First-principles data

With HSE06 ΔSCF on r2SCAN+rVV10 geometries, we obtain for a surface Hf atom (bonded to 6 O, and to Cl of the adsorbate; 1.1 Å below the adsorbate-free surface's top heavy atom) beside intact adsorbed BCl3 on bare monoclinic HfO2(001) (coverage 0.95 per nm²) (remark: its lab check passed, but had no case like this; the surface is metastable, as it has a lower form; its calibration, in a metal, may not carry over; at best metastable, as a reacted form is lower; a bond of the surface opens; less sure for a transition metal in a compound) an EB(Hf 4f7/2) (adsorbate-free surface E_vac = 0, calibrated to one experimental line) of 21.84 eV.